Q: What does r²SCAN+rVV10 with HSE06 band edges give for Mo-site Au (Au(Mo)) in molybdenite (MoS2) [P6_3/mmc] (optimal growth conditions for doping, Au at -0.18 eV and Mo at -2.97 eV on a chemical-potential scale where the pure elements are 0) (remark: not checked against measurements)?
A: The energy of formation for net charge +1 with the electron chemical potential at the VBM is 4.12 eV, the energy of formation for net charge 0 with the electron chemical potential at the VBM is 4.25 eV, the energy of formation for net charge -1 with the electron chemical potential at the VBM is 5.02 eV and the formation energy (E_F = E_g/2) is 4.25 eV.

Q: What does r²SCAN with HSE06 band edges give for Hf-site Sc (Sc(Hf)) in orthorhombic HfO2 [Pca2_1] (optimal growth conditions for doping, Sc at -8.01 eV and Hf at -9.15 eV on a chemical-potential scale where the pure elements are 0) (remark: not checked against measurements)?
A: The energy of formation for net charge +1 with the electron chemical potential at the VBM is 0.89 eV, the energy of formation for net charge -1 with the electron chemical potential at the VBM is 2.52 eV and the formation energy (E_F = E_g/2) is -0.52 eV.

Q: What does r²SCAN with HSE06 band edges give for N on O's site in cubic Y2O3 [Ia-3] (in the growth that favours it most, with chemical potentials relative to the elements of -1.03 eV for N and -4.53 eV for O) (remark: not checked against measurements)?
A: The energy of formation for net charge +3 with the electron chemical potential at the VBM is -2.12 eV, the energy of formation for net charge +2 with the electron chemical potential at the VBM is -1.00 eV, the energy of formation for net charge +1 with the electron chemical potential at the VBM is 0.77 eV, the energy of formation for net charge 0 with the electron chemical potential at the VBM is 2.20 eV, the energy of formation for net charge -1 with the electron chemical potential at the VBM is 4.66 eV and the formation energy (E_F = E_g/2) is 1.83 eV.